CCSD(T)//PBE0-D3(BJ) run on gas-phase reaction Si(NMe2)(OiPr)3 → Si(NMe2)(OiPr)2 + OiPr (remark: not checked against measurements) finished: bond dissociation enthalpy at 298 K = 529.3 kJ mol⁻¹
ωB97M(2)//PBE0-D3(BJ) run on the gas-phase reaction SbCl2(NEtMe) → SbCl2 + NEtMe (remark: not checked against measurements) finished: bond dissociation enthalpy at 298 K = 244.2 kJ mol⁻¹